Simulation summary

At the rVV10 level, Ge2SbGaTe4Se (space group P3m1) (remark: doubtful: the cell and its end members may not have kept one structure) shows an energy of mixing from Ge2SbGaTe5 and Ge2SbGaSe5 in the P3m1 structure of 7.344 meV/atom.